DFT results

## Ni2CoSi6 [Immm]
r2SCAN results
lattice parameter a: 3.780 angstrom
unit-cell parameter b: 5.334 angstrom
c: 11.34 angstrom
D_calc: 5.009 g/cm3
average nearest-neighbor distance ⟨dNN⟩: 2.301 angstrom
mean separation ⟨d⟩ between nickel and its 8 closest neighbors: 2.320 angstrom

## GeSb2Te4, Bi substituting for Sb (site 1 of 2) in a sheet, 1 in 8
r2SCAN results
lattice parameter a: 4.254 angstrom
thickness between the outermost atoms: 11.18 angstrom
average nearest-neighbor distance at the 6-coordinate dopant site: 3.133 angstrom
relative variation of the area per atom: 0.451 %

## MoRuK2O6 [P4/mmm], In-for-Ru substitution, 1 of 4 replaced
PBE results
lattice parameter a: 3.997 angstrom
c: 7.939 angstrom
average nearest-neighbor distance at the 6-coordinate dopant site: 2.136 angstrom
atomic volume change ΔΩ/Ω0: 4.342 %

## GeSi5 [C2/m], As-for-Si substitution (site 4 of 5), dopant: As, 3.33%
PBEsol results
lattice parameter a: 14.33 angstrom
unit-cell parameter b: 3.873 angstrom
c: 9.225 angstrom
average nearest-neighbor distance at the 4-coordinate dopant site: 2.442 angstrom
atomic volume change ΔΩ/Ω0: 0.167 %

## tetragonal zirconium oxysulfide [P4/nmm], Se-for-S substitution, 1 of 8 replaced
r2SCAN results
lattice parameter a: 3.611 angstrom
c: 6.414 angstrom
average nearest-neighbor distance at the 13-coordinate dopant site: 2.947 angstrom
atomic volume change ΔΩ/Ω0: 1.135 %

## ordered Ta0.25Nb0.75As0.25P0.75 [Pmm2], S-for-P substitution (next to 6 Nb), dopant: S, 8.33%
PBE results
lattice parameter a: 3.360 angstrom
unit-cell parameter b: 3.381 angstrom
c: 11.53 angstrom
average nearest-neighbor distance at the 6-coordinate dopant site: 2.551 angstrom
atomic volume change ΔΩ/Ω0: -0.162 %

## ordered Zn0.75Hg0.25S0.5Te0.5 [P3m1], Cl-for-S substitution (next to 4 Zn), dopant: Cl, 25%
PBEsol results
lattice parameter a: 4.225 angstrom
c: 13.46 angstrom
average nearest-neighbor distance at the 4-coordinate dopant site: 2.524 angstrom
atomic volume change ΔΩ/Ω0: 3.739 %

## ordered PdGe0.5Si0.5 [P21/m]
PBEsol results
lattice parameter a: 5.635 angstrom
unit-cell parameter b: 3.489 angstrom
c: 6.192 angstrom
D_calc: 8.556 g/cm3
average nearest-neighbor distance ⟨dNN⟩: 2.451 angstrom
lattice angle β of the conventional cell: 90.04 °

## TaS2 (tantalum disulfide), free-standing 2D crystal
PBEsol results
lattice parameter a: 3.298 angstrom
average nearest-neighbor distance ⟨dNN⟩: 2.460 angstrom
thickness between the outermost atoms: 3.115 angstrom
mean separation ⟨d⟩ between tantalum and its 6 closest neighbors: 2.460 angstrom

## Li3SbS3 [R-3], Pb substituting for Sb, 1 in 4
PBEsol results
lattice parameter a: 7.010 angstrom
c: 19.34 angstrom
average nearest-neighbor distance at the 3-coordinate dopant site: 2.823 angstrom
atomic volume change ΔΩ/Ω0: 0.319 %

## Ta3Nb2 [C2/m], Hf substituting for Ta (site 2 of 2), 1 in 15
LDA results
lattice parameter a: 10.27 angstrom
unit-cell parameter b: 3.260 angstrom
c: 7.268 angstrom
average nearest-neighbor distance at the 8-coordinate dopant site: 2.869 angstrom
atomic volume change ΔΩ/Ω0: 0.661 %

## ordered Cd0.5Zn0.5S [P3m1], Sb-for-Cd substitution, dopant: Sb, 11.1%
PBEsol results
lattice parameter a: 3.918 angstrom
c: 6.665 angstrom
average nearest-neighbor distance at the 4-coordinate dopant site: 2.654 angstrom
atomic volume change ΔΩ/Ω0: 1.035 %